First-principles data

diamond cubic Si [Fd-3m], Ta on Si's site, neutral, 1 unpaired electron, 1e20 defects/cm³ / r²SCAN + T-matrix and Boltzmann transport (remark: this method missed its lab check; leaves out scattering by the defect's spin or reorientation; rough, as its electronic state depends on the k-points; sensitive to a small gap between the defect's levels) / lattice thermal conductivity (T = 300 K, boundary mean free path Λ_b = 20 nm): 12.3 W m⁻¹ K⁻¹ / lattice thermal conductivity (T = 300 K, boundary mean free path Λ_b = 100 nm): 21.6 W m⁻¹ K⁻¹ / lattice thermal conductivity (T = 300 K, boundary mean free path Λ_b = 1000 nm): 29.4 W m⁻¹ K⁻¹
wurtzite InN [P6_3mc, #186], fluorine dopant on a nitrogen site, q = +2, defect density 1×10²⁰ cm⁻³, without phonon-carrier scattering, orientational average / PBEsol (partly with r²SCAN force constants) + T-matrix and Boltzmann transport (remark: the same calculation in r2SCAN missed its lab check on dopants that give free carriers; the defect's scattering is probably a little low; the host's gap nearly or wholly closes in this functional) / lattice thermal conductivity at 300 K with defect scattering from force-constant changes only: 53.5 W m⁻¹ K⁻¹
β-SiC, indium dopant on a carbon site, defect density 1e20 cm-3, +2 charge state, 3 unpaired spins, electron-phonon scattering not included / PBEsol (partly with r²SCAN force constants) + T-matrix and Boltzmann transport (remark: the same calculation in r2SCAN missed its lab check on dopants that give free carriers; the defect's scattering is probably a little low; leaves out scattering by the defect's spin or reorientation; may not be converged in the phonon mesh; from a small supercell, whose images affect the defect strongly) / lattice thermal conductivity (T = 300 K, boundary mean free path Λ_b = 20 nm): 27.7 W m⁻¹ K⁻¹ / lattice thermal conductivity (T = 300 K, boundary mean free path Λ_b = 100 nm): 59.2 W m⁻¹ K⁻¹ / lattice thermal conductivity (T = 300 K, boundary mean free path Λ_b = 1000 nm): 97.3 W m⁻¹ K⁻¹
C [Fd-3m, #227], substitutional iron impurity, charge state q = 0 / PBEsol (partly with r²SCAN force constants) + T-matrix and Boltzmann transport (remark: the same calculation in r2SCAN missed its lab check; from a small supercell, whose images affect the defect strongly) / κ_ph (T = 300 K, n_def = 1 × 10¹⁷ cm⁻³): 2290 W m⁻¹ K⁻¹ / phononic thermal conductivity at 300 K with 1 × 10¹⁸ defects per cubic centimeter: 2150 W m⁻¹ K⁻¹ / κ_L at 300 K with 1 × 10¹⁹ defects/cm³: 1560 W m⁻¹ K⁻¹ / κ_ph (T = 300 K, N_def = 1 × 10²⁰ cm⁻³): 632 W m⁻¹ K⁻¹
wurtzite AlN, oxygen dopant on a nitrogen site, q = -1, O relaxed off-site, no electron–phonon scattering, defect density 1e20 cm⁻³, isotropic average / PBEsol (partly with r²SCAN force constants) + T-matrix and Boltzmann transport (remark: the same calculation in r2SCAN missed its lab check on dopants that give free carriers; the defect's scattering is probably a little low) / lattice thermal conductivity (T = 300 K, boundary mean free path Λ_b = 20 nm): 27.1 W m⁻¹ K⁻¹ / lattice thermal conductivity (T = 300 K, boundary mean free path Λ_b = 100 nm): 54.0 W m⁻¹ K⁻¹ / lattice thermal conductivity (T = 300 K, boundary mean free path Λ_b = 1000 nm): 80.2 W m⁻¹ K⁻¹
α-Al2O3 [R-3c, #167], lead dopant on an aluminum site, q = +1, defect density 1×10²⁰ cm⁻³, without phonon-carrier scattering, orientational average / PBEsol (partly with r²SCAN force constants) + T-matrix and Boltzmann transport (remark: the same calculation in r2SCAN missed its lab check on dopants that give free carriers; may not be converged in the phonon mesh) / lattice thermal conductivity at 300 K with defect scattering from the mass difference only: 25.6 W m⁻¹ K⁻¹
β-Si3N4 [P6_3/m, #176], hydrogen dopant on a nitrogen site, 1 × 10²⁰ cm⁻³ uncharged defects, N sublattice (2c, on the C_3 axis), H displaced from the ideal site on relaxation, orientation-averaged / PBEsol (partly with r²SCAN force constants) + T-matrix and Boltzmann transport (remark: the same calculation in r2SCAN missed its lab check; this method makes the pure crystal's conductivity far too high; rough, as an atom is too loosely held to be harmonic) / lattice thermal conductivity at 300 K with defect scattering from the mass difference only: 153 W m⁻¹ K⁻¹ / lattice thermal conductivity at 300 K with defect scattering from force-constant changes only: 65.4 W m⁻¹ K⁻¹
wurtzite GaN [P63mc], B on N's site, charge +4, B relaxed off the site, like an interstitial beside a vacancy, no free-carrier scattering, 1e20 defects/cm³, averaged over directions / HSE06 (partly with r²SCAN force constants) + T-matrix and Boltzmann transport (remark: the same calculation in r2SCAN missed its lab check on dopants that give free carriers; the defect's scattering is probably a little low; from a small supercell, whose images affect the defect strongly; the force constants are rough) / lattice thermal conductivity at 300 K with defect scattering from force-constant changes only: 55.5 W m⁻¹ K⁻¹
zincblende GaAs [F-43m, #216], tantalum dopant on a gallium site, charge state 0, 2 unpaired spins, defect concentration 1e20 cm⁻³ / PBEsol (partly with r²SCAN force constants) + T-matrix and Boltzmann transport (remark: the same calculation in r2SCAN missed its lab check; leaves out scattering by the defect's spin or reorientation; from a small supercell, whose images affect the defect strongly) / lattice thermal conductivity (T = 300 K, boundary mean free path Λ_b = 20 nm): 4.87 W m⁻¹ K⁻¹ / lattice thermal conductivity (T = 300 K, boundary mean free path Λ_b = 100 nm): 9.01 W m⁻¹ K⁻¹ / lattice thermal conductivity (T = 300 K, boundary mean free path Λ_b = 1000 nm): 14.8 W m⁻¹ K⁻¹
α-Ga2O3 [R-3c], C on Ga's site, charge +1, C relaxed off the site, no free-carrier scattering, averaged over directions / HSE06 (partly with r²SCAN force constants) + T-matrix and Boltzmann transport (remark: the same calculation in r2SCAN missed its lab check on dopants that give free carriers; the defect's scattering is probably a little low) / κ_ph (T = 300 K, n_def = 1 × 10¹⁷ cm⁻³): 14.7 W m⁻¹ K⁻¹ / phononic thermal conductivity at 300 K with 1 × 10¹⁸ defects per cubic centimeter: 14.6 W m⁻¹ K⁻¹ / κ_L at 300 K with 1 × 10¹⁹ defects/cm³: 14.3 W m⁻¹ K⁻¹ / κ_ph (T = 300 K, N_def = 1 × 10²⁰ cm⁻³): 11.9 W m⁻¹ K⁻¹ / lattice part of the thermal conductivity at 300 K with 1 × 10²¹ defects per cm³: 6.35 W m⁻¹ K⁻¹
ZnInGaO4 [R3m, #160], antimony dopant on a zinc site, ordered host, 1×10²⁰ defects per cm³ in charge state +3, excluding free-carrier scattering / PBEsol (partly with r²SCAN force constants) + T-matrix and Boltzmann transport (remark: the same calculation in r2SCAN missed its lab check on dopants that give free carriers; the defect's scattering is probably a little low; the real, disordered material conducts heat much less well) / lattice thermal conductivity perpendicular to the c axis at 300 K: 18.7 W m⁻¹ K⁻¹ / phonon thermal conductivity parallel to the c-axis at T = 300 K: 14.7 W m⁻¹ K⁻¹
cubic BAs [F-43m], Fe on B's site, neutral, 1 unpaired electron, 1e20 defects/cm³ / r²SCAN + T-matrix and Boltzmann transport (remark: this method missed its lab check; leaves out scattering by the defect's spin or reorientation; rough, as its spin state depends on the k-points) / lattice thermal conductivity (T = 300 K, boundary mean free path Λ_b = 20 nm): 16.8 W m⁻¹ K⁻¹ / lattice thermal conductivity (T = 300 K, boundary mean free path Λ_b = 100 nm): 38.4 W m⁻¹ K⁻¹ / lattice thermal conductivity (T = 300 K, boundary mean free path Λ_b = 1000 nm): 59.6 W m⁻¹ K⁻¹
zincblende AlAs [F-43m, #216], boron dopant on an arsenic site, defect charge -2, concentration 1e20 cm⁻³, carrier-phonon scattering not included / PBEsol (partly with r²SCAN force constants) + T-matrix and Boltzmann transport (remark: the same calculation in r2SCAN missed its lab check on dopants that give free carriers; the defect's scattering is probably a little low) / lattice thermal conductivity (T = 300 K, boundary mean free path Λ_b = 20 nm): 6.27 W m⁻¹ K⁻¹ / lattice thermal conductivity (T = 300 K, boundary mean free path Λ_b = 100 nm): 13.4 W m⁻¹ K⁻¹ / lattice thermal conductivity (T = 300 K, boundary mean free path Λ_b = 1000 nm): 26.7 W m⁻¹ K⁻¹
MgO [Fm-3m], Ge on Mg's site, neutral, 1e20 defects/cm³ / PBEsol (partly with r²SCAN force constants) + T-matrix and Boltzmann transport (remark: the same calculation in r2SCAN missed its lab check) / lattice thermal conductivity (T = 300 K, boundary mean free path Λ_b = 20 nm): 16.8 W m⁻¹ K⁻¹ / lattice thermal conductivity (T = 300 K, boundary mean free path Λ_b = 100 nm): 25.6 W m⁻¹ K⁻¹ / lattice thermal conductivity (T = 300 K, boundary mean free path Λ_b = 1000 nm): 33.5 W m⁻¹ K⁻¹